Computed values

According to PBEsol on r2SCAN geometries, F on O's site (3.8 Å into the orthorhombic Hf0.5Zr0.5O2 from the electrode's outer plane that the polarization points towards; nearest its centre are F at 0.0 Å, Hf at 2.1 Å and Zr at 2.2 Å) in a stack of o-Hf0.5Zr0.5O2 layer with TiN(111) contacts on both sides and a surplus of 5.6 O atoms per nm² (remark: atoms' shifts narrowly missed their lab check; one small model of the interface; the oxide has a head-to-head domain wall) has a defect-induced initial-state Hf 4f CLS of a single atom at 2.1 Å from the centre of the defect of 0.28 eV, a defect-induced initial-state Zr 3d CLS of a single atom at 2.2 Å from the centre of the defect of 0.10 eV, a defect-induced initial-state Hf 4f CLS of a single atom at 2.2 Å from the centre of the defect of 0.18 eV, a defect-induced initial-state O 1s CLS of a single atom at 2.3 Å from the centre of the defect of 0.06 eV, a mean defect-induced chemical shift of the oxygen 1s binding energy (initial state, 2 atoms, lower-valued of 2 environments at 2.6 Å from the defect centre) of 0.07 eV and a defect-induced O 1s XPS binding energy shift in the initial-state approximation for the one atom of the higher-valued of 2 types located 2.6 Å from the center of the defect of 0.15 eV.